## ZrRuPtSi2 (I-4m2, no. 119)
GGA-PBE results
bulk modulus: 193 GPa

## LiCaP (P-62m, no. 189)
GGA-PBEsol results
bulk modulus: 53 GPa

## diamond-cubic Si, 8 GPa
GGA-PBEsol results
bulk modulus: 126 GPa
lab value: Si (diamond, Fd-3m) at ambient pressure: bulk modulus 99 GPa

## Na6PBi (P-6m2)
SevenNet-0 (machine-learned potential) results
bulk modulus: 18 GPa